First-principles data

When cleavage on the (001) plane of SiO2 (P42/mnm) (rutile-type structure) is calculated with r²SCAN (remark: this method missed its lab check; may depend on the slab's thickness; leaves out plastic flow and lattice trapping), the Griffith K_Ic for the least tough crack-front direction is 1.69 MPa m^0.5 and the Griffith K_Ic for the toughest crack-front direction is 1.73 MPa m^0.5.